First-principles data

| crystal | space group | case | functional | density of states within about 0.2 eV of the Fermi level [states/eV per atom] | spin polarisation near the Fermi level [%] | largest spin moment on one atom [μB] |
|---|---|---|---|---|---|---|
| Co3Cr | I4/mmm, tetragonal | (100) surface, 3.5 Å thin film | HSE06 hybrid DFT | 0.362 | -42.66 | 3.748 |